{"compound": "gas-phase dissociative ionization e⁻ + SiMeBr3 → SiMeBr2⁺ + Br + 2 e⁻", "method": "PBE0-D3(BJ)//ωB97X-D3(BJ)", "remark": "not checked against measurements", "thermodynamic threshold (T = 0 K) [eV]": 11.08}